Computed values

## amorphous mixed oxide of indium, gallium and zinc in the atomic proportions 1:2:1, Ga atom (bonded to 4 O at 1.83 to 1.87 Å), undefected host, quenched structure no. 8
HSE06 on r2SCAN geometries results
remark: such values missed their lab check; a learned potential made the glass
C_Q(⁷¹Ga): 12.6 MHz

## amorphous oxide of In and Ga in the atomic ratio 2:1, Ga atom (bonded to 4 O; 3.18 Å from the defect) at interstitial H (charge -1; as H on metal; nearest metals In at 1.9 Å, In at 2.0 Å, In at 2.3 Å, Ga at 3.2 Å and In at 3.3 Å)
r2SCAN results
remark: such values missed their lab check; a learned potential made the glass; usually not the lowest form at this charge
C_Q(⁷¹Ga): 12.8 MHz
asymmetry η$_Q$ of the quadrupole coupling tensor: 0.66

## amorphous mixed oxide of indium, gallium and zinc in the atomic proportions 1:3:2, Ga atom (bonded to 5 O; to 4 O without the defect; 2.92 Å from the defect) at an O vacancy (charge +2; the missing O was bonded to 2 Ga and 1 Zn; nearest metals Ga at 2.0 Å, Zn at 2.2 Å, Ga at 2.2 Å, Ga at 2.9 Å and Ga at 2.9 Å)
r2SCAN results
remark: such values missed their lab check; a learned potential made the glass
C_Q(⁷¹Ga): -21.0 MHz
asymmetry η$_Q$ of the quadrupole coupling tensor: 0.73

## amorphous Ga2O3, Ga atom (neighbours O at 1.84, 1.86 and 1.87 Å; H at 1.52 Å; nearest metal Ga at 3.18 Å; 1.52 Å from the defect) at an O vacancy holding two H (charge 0; as two H on metals; the missing O was bonded to 3 Ga; nearest metals Ga at 1.9 Å, Ga at 2.2 Å, Ga at 2.6 Å, Ga at 2.7 Å and Ga at 2.9 Å)
LAK on r2SCAN geometries results
remark: such values missed their lab check; a learned potential made the glass
C_Q(⁷¹Ga): -22.2 MHz
asymmetry η$_Q$ of the quadrupole coupling tensor: 0.09

## amorphous mixed oxide of indium, gallium and zinc in the atomic proportions 5:1:3, Ga atom (bonded to 4 O; 3.52 Å from the defect) at an O vacancy holding one H (charge -1; as H on metal; the missing O was bonded to 2 In and 2 Zn; nearest metals Zn at 1.7 Å, Zn at 2.0 Å, In at 2.3 Å, In at 2.4 Å and Ga at 3.5 Å)
LAK on r2SCAN geometries results
remark: such values missed their lab check; a learned potential made the glass; it may ionize in a larger cell; metals trap two of the electrons, and in HSE06 such forms are almost never as stable as charge +1
C_Q(⁷¹Ga): 22.5 MHz

## amorphous mixed oxide of indium, gallium and zinc in the atomic proportions 2:3:1, Ga atom (bonded to 4 O; 3.22 Å from the defect) at interstitial H (charge -1; as a hydroxyl; nearest metals Zn at 2.3 Å, Ga at 2.5 Å, In at 2.7 Å, In at 3.0 Å and Ga at 3.1 Å)
HSE06 on r2SCAN geometries results
remark: such values missed their lab check; a learned potential made the glass; it may ionize in a larger cell; metals trap two of the electrons, and in HSE06 such forms are almost never as stable as charge +1; includes a lasting rearrangement of the glass
C_Q(⁷¹Ga): 18.9 MHz

## amorphous oxide of Ga and Zn in the atomic ratio 5:1, Ga atom (with a share of the trapped electrons; neighbours O at 1.84, 1.89 and 1.92 Å; nearest metal Ga at 2.45 Å; 1.56 Å from the defect) at an O vacancy (charge 0; the missing O was bonded to 2 Ga and 1 Zn; nearest metals Ga at 1.6 Å, Ga at 1.6 Å, Zn at 2.3 Å, Ga at 2.9 Å and Ga at 3.2 Å)
HSE06 on r2SCAN geometries results
remark: such values missed their lab check; a learned potential made the glass
C_Q(⁷¹Ga): 21.5 MHz
asymmetry η$_Q$ of the quadrupole coupling tensor: 0.52

## low-density non-crystalline InGaZnO$_4$ (mass density 5.24 g/cm³), Ga atom (bonded to 4 O; 3.80 Å from the defect) at an O vacancy with one H 2.3 Å away (charge +1; as H on metal; the missing O was bonded to 1 In, 1 Ga and 1 Zn; the metals nearest to the vacant site are In at 2.1 Å, Zn at 2.4 Å, Ga at 3.3 Å, In at 3.5 Å and Zn at 3.7 Å)
r2SCAN results
remark: such values missed their lab check; a learned potential made the glass; includes a lasting rearrangement of the glass; the sign means little, as η is near 1
C_Q(⁷¹Ga): -13.0 MHz
asymmetry η$_Q$ of the quadrupole coupling tensor: 0.93

## amorphous mixed oxide of indium, gallium and zinc in the atomic proportions 2:1:1, Ga atom (neighbours O at 1.82, 1.82 and 1.94 Å; H at 1.63 Å; nearest metal In at 3.10 Å; 1.63 Å from the defect) at an O vacancy holding one H (charge +1; as H on metal; the missing O was bonded to 1 In and 2 Ga; nearest metals Ga at 1.7 Å, Ga at 2.2 Å, In at 2.3 Å, In at 3.0 Å and Zn at 3.4 Å)
LAK on r2SCAN geometries results
remark: such values missed their lab check; a learned potential made the glass; the sign means little, as η is near 1
C_Q(⁷¹Ga): -20.5 MHz
asymmetry η$_Q$ of the quadrupole coupling tensor: 0.96

## amorphous mixed oxide of indium, gallium and zinc in the atomic proportions 1:4:1, Ga atom (with a share of the trapped electrons; neighbours O at 1.85, 1.87 and 1.97 Å; nearest metal Ga at 2.42 Å; 1.68 Å from the defect) at an O vacancy holding one H (charge -1; as H on metal; the missing O was bonded to 3 Ga; nearest metals Ga at 1.6 Å, Ga at 1.7 Å, Ga at 2.1 Å, Ga at 3.4 Å and Ga at 3.5 Å)
r2SCAN results
remark: such values missed their lab check; a learned potential made the glass; metals trap two of the electrons, and in HSE06 such forms are almost never as stable as charge +1; the sign means little, as η is near 1
C_Q(⁷¹Ga): -21.1 MHz
asymmetry η$_Q$ of the quadrupole coupling tensor: 0.90

## amorphous In-Ga-Zn oxide (In:Ga:Zn = 3:2:1), Ga atom (neighbours O at 1.82, 1.83 and 1.88 Å; H at 1.67 Å; nearest metal Ga at 2.78 Å; 1.67 Å from the defect) at an O vacancy holding one H (charge -1; as H on metal; the missing O was bonded to 2 In and 2 Ga; nearest metals Ga at 1.7 Å, Ga at 1.9 Å, In at 2.9 Å, In at 3.4 Å and In at 3.4 Å)
LAK on r2SCAN geometries results
remark: such values missed their lab check; a learned potential made the glass; it may ionize in a larger cell; metals trap two of the electrons, and in HSE06 such forms are almost never as stable as charge +1; includes a lasting rearrangement of the glass
C_Q(⁷¹Ga): -23.3 MHz
asymmetry η$_Q$ of the quadrupole coupling tensor: 0.60

## amorphous oxide of In and Ga in the atomic ratio 3:1, Ga atom (bonded to 4 O; to 5 O without the defect; 3.92 Å from the defect) at interstitial H (charge -1; as a hydroxyl; nearest metals Ga at 2.4 Å, In at 2.6 Å, In at 2.7 Å, In at 2.8 Å and In at 2.9 Å)
r2SCAN results
remark: such values missed their lab check; a learned potential made the glass; metals trap two of the electrons, and in HSE06 such forms are almost never as stable as charge +1; includes a lasting rearrangement of the glass; the sign means little, as η is near 1
C_Q(⁷¹Ga): 19.4 MHz
asymmetry η$_Q$ of the quadrupole coupling tensor: 0.91

## amorphous oxide of In and Ga in the atomic ratio 1:5, Ga atom (bonded to 4 O; 3.52 Å from the defect) at an O vacancy with two H 3.9 and 4.1 Å away (charge 0; as two H on metals; the missing O was bonded to 3 Ga; the metals nearest to the vacant site are Ga at 2.1 Å, Ga at 2.1 Å, Ga at 2.8 Å, Ga at 2.9 Å and Ga at 2.9 Å)
HSE06 on r2SCAN geometries results
remark: such values missed their lab check; a learned potential made the glass; includes a lasting rearrangement of the glass
C_Q(⁷¹Ga): 18.4 MHz

## amorphous Ga-Zn oxide (Ga:Zn = 1:2), Ga atom (bonded to 4 O; 3.57 Å from the defect) at interstitial H (charge -1; as a hydroxyl; nearest metals Zn at 2.3 Å, Zn at 2.4 Å, Zn at 2.4 Å, Zn at 2.7 Å and Ga at 2.9 Å)
HSE06 on r2SCAN geometries results
remark: such values missed their lab check; a learned potential made the glass; it may ionize in a larger cell; metals trap two of the electrons, and in HSE06 such forms are almost never as stable as charge +1; includes a lasting rearrangement of the glass
C_Q(⁷¹Ga): 8.8 MHz

## amorphous oxide of Ga and Zn in the atomic ratio 1:1, Ga atom (bonded to 4 O at 1.80 to 1.88 Å) (the higher in coupling of 2 such), undefected host, quenched structure no. 7
r2SCAN results
remark: such values missed their lab check; a learned potential made the glass
C_Q(⁷¹Ga): 12.6 MHz
asymmetry η$_Q$ of the quadrupole coupling tensor: 0.73

## amorphous oxide of In and Ga in the atomic ratio 1:2, Ga atom (bonded to 4 O; 3.63 Å from the defect) at an O vacancy with one H 3.4 Å away (charge +1; as H on metal; the missing O was bonded to 1 In and 3 Ga; the metals nearest to the vacant site are Ga at 1.8 Å, Ga at 2.0 Å, Ga at 2.2 Å, In at 2.7 Å and Ga at 3.3 Å)
r2SCAN results
remark: such values missed their lab check; a learned potential made the glass
C_Q(⁷¹Ga): -20.7 MHz
asymmetry η$_Q$ of the quadrupole coupling tensor: 0.49

## amorphous oxide of Ga and Zn in the atomic ratio 2:1, Ga atom (bonded to 4 O at 1.80 to 1.90 Å), undefected host, quenched structure no. 3
HSE06 on r2SCAN geometries results
remark: such values missed their lab check; a learned potential made the glass
C_Q(⁷¹Ga): 16.5 MHz

## amorphous oxide of In and Ga in the atomic ratio 1:1, Ga atom (bonded to 4 O at 1.85 to 1.91 Å), undefected host, quenched structure no. 7
HSE06 on r2SCAN geometries results
remark: such values missed their lab check; a learned potential made the glass
C_Q(⁷¹Ga): 33.6 MHz

## amorphous In-Ga-Zn oxide (In:Ga:Zn = 2:1:3), Ga atom (bonded to 4 O; 1.94 Å from the defect) at an O vacancy (charge +2; the missing O was bonded to 2 Ga and 2 Zn; nearest metals Ga at 1.9 Å, Zn at 2.4 Å, Ga at 2.4 Å, Zn at 2.5 Å and Zn at 3.6 Å)
HSE06 on r2SCAN geometries results
remark: such values missed their lab check; a learned potential made the glass; includes a lasting rearrangement of the glass
C_Q(⁷¹Ga): 28.0 MHz